First-principles data

1. MnCuLaGe2 [I-4m2]: r²SCAN (remark: without LO-TO splitting) highest phonon wavenumber at q = 0 (without LO–TO splitting) 246 cm-1
2. ScKO2 [P4/nmm]: LAK average volume per atom 16.9 Å^3/atom
3. In3GaSe4I4 [P1]: HSE06+D3(BJ) B0 19 GPa
4. Sc3Rb3TeSe5 [Cm]: HSE (remark: doubtful: it includes the strain energy of another functional's geometry) ΔE_mix vs. R-3m RbScTe2 and R-3m RbScSe2 10.21 meV/atom
5. Al2GaYN4 [P-42m]: PET-MAD-S 1.6 (machine-learned potential) lowest optical-branch frequency at the BZ center (negative for an imaginary mode) 182.8 cm-1, lattice thermal conductivity at 300 K, averaged over x, y and z 45.05 W/mK, lattice thermal conductivity κ⊥ (normal to c) at 300 K 47.11 W/mK, lattice thermal conductivity parallel to c (300 K) 40.92 W/mK, average lattice thermal conductivity of the isotopically pure crystal at 300 K 45.61 W/mK
6. InGeS3 [C2/m], -3% biaxial strain in the (001) plane: HSE06+D3(BJ) computed Eg^dir 2.357 eV
7. Rb2NaAsBr2Cl4 [I4/mmm], on the lattice of Cs2NaAsBr2Cl4: HSE computed Eg^dir 3.850 eV
8. CsBrF2 [Pnnm], at 4 GPa: PET-MAD-S 1.6+D3(BJ) (machine-learned potential) average volume per atom 21.4 Å^3/atom
9. Sr4Sb2O [I4mm], +2% uniaxial strain along [001]: GGA-PBEsol lowest optical-branch frequency at the BZ center (negative for an imaginary mode) 65.53 cm-1
10. Au2AsPO8 [C2], +1.2% uniaxial strain along [010]: GGA-PBEsol (remark: doubtful: two programs disagree under PBEsol) computed band gap 1.89 eV
11. MgPd5 [Cmmm], -1.2% biaxial strain in the (001) plane: PET-MAD-S 1.6 (machine-learned potential) average volume per atom 14.9 Å^3/atom
12. GaAgGe5 [P4/mmm]: GGA-PBEsol (remark: without LO-TO splitting) highest phonon wavenumber at q = 0 (without LO–TO splitting) 162 cm-1
13. WZrHfC2 [R3m]: SevenNet-0 (machine-learned potential) average volume per atom 13.9 Å^3/atom
14. Co4Si [I4/m], -1.5% uniaxial strain along [001]: BEEF-vdW density of states within about 0.2 eV of the Fermi energy 1.305 states/eV per atom, degree of spin polarisation around EF -61.35 %, largest atomic spin magnetic moment 1.239 μB
15. LaAuAs [P63/mmc]: optPBE-vdW density of states within about 0.2 eV of the Fermi energy 0.969 states/eV per atom
16. MoTi3Ge2 [P-3m1]: PET-OMat-S (machine-learned potential) single-crystal elastic constant C44 36.77 GPa, Poisson's ratio (Hill) 0.345, longitudinal wave velocity of the polycrystalline aggregate 5.721 km s⁻¹, shear sound speed (polycrystalline) 2.786 km s⁻¹, Debye temperature from elastic constants 373.6 K
17. SnHgCs2Se4 [I-4]: r²SCAN hole effective mass (harmonic mean over directions) 0.803 m₀
18. Hg2GeSiAs4 [I-4], -2% uniaxial strain along [001]: PET-OMat-S (machine-learned potential) (remark: without LO-TO splitting) highest phonon wavenumber at q = 0 (without LO–TO splitting) 350 cm-1
19. GaCoRuHf [F-43m]: PET-OMat-S (machine-learned potential) longitudinal wave velocity of the polycrystalline aggregate 5.087 km s⁻¹, shear sound speed (polycrystalline) 2.721 km s⁻¹, Debye temperature from elastic constants 370.4 K
20. In2PdAgAu2 [P-4m2]: GGA-PBEsol lowest optical-branch frequency at the BZ center (negative for an imaginary mode) 63.15 cm-1
21. AlZn2NaSe3S [Cm]: HSE B0 53 GPa
22. D022 Al3Ta, +2.25% shear strain between [100] and [001]: HSE density of states within about 0.2 eV of the Fermi energy 0.107 states/eV per atom, strain energy 2.856 meV/atom, shear stress 2.596 GPa
23. CGe8Si3 [P3m1]: HSE Debye temperature from elastic constants 416.1 K
24. HgBe3Te4 [P-43m], -1.5% biaxial strain in the (110) plane: GGA-PBEsol (remark: doubtful) total (electronic + ionic) dielectric constant 11.4
25. AgCaI2Br [C2]: SevenNet-0+D3(BJ) (machine-learned potential) average volume per atom 32.6 Å^3/atom
26. In2Te [P-3m1]: GGA-PBEsol B0 32 GPa
27. VTiZrN3 [P312]: r²SCAN density of states within about 0.4 eV of the Fermi energy 0.304 states/eV per atom, degree of spin polarisation around EF 12.53 %, largest atomic spin magnetic moment 1.639 μB
28. GaHg2AgTe4 [I-42m]: r²SCAN max. Γ phonon freq. (computed cell) 191.8 cm-1
29. Ga2AgMg6 [P-62m]: HSE (remark: doubtful: it includes the strain energy of another functional's geometry) enthalpy of formation -0.15 eV/atom
30. I4BrCl [P1]: rVV10 B0 12 GPa
31. Pb2SrS3 [P-3m1], on the lattice of SrPb2Se3: GGA-PBEsol computed band gap 1.19 eV
32. InBa2O3F [P4/nmm], +1% biaxial strain in the (001) plane: evGW@r²SCAN computed Eg^dir 5.011 eV